adsorbate-free CoSi2(111) cut to expose an intact Si-Co-Si sandwich layer, surface Co atom (bonded to H and 7 Si; 0.5 Å below the adsorbate-free surface's top heavy atom; one of 2 alike) beside reacted trisilylamine (split into H7NSi3 (on Co and Si), H (on Co) and H (on Co and Si)), adsorbate coverage of 0.91 per nm² by r²SCAN ΔSCF on r²SCAN+rVV10 geometries (remark: its lab check passed, but had no case like this; its calibration, in a metal, may not carry over; other products may be lower) → BE(Co 2p3/2) relative to the Fermi edge with single-line experimental calibration 778.53 eV